PBEsol on r²SCAN+rVV10 geometries run on free-standing rutile (P42/mnm) TiO2(001) slab with 10 cation layers, 2×2 cell, with 2 NH3 taken up on each face per 84 Å² cell (remark: not checked against measurements; these methods wrongly put other TiO2 phases below rutile) finished: energy above the bulk rutile polymorph (P42/mnm) plus free NH3 at 0 K = 225.5 meV per cation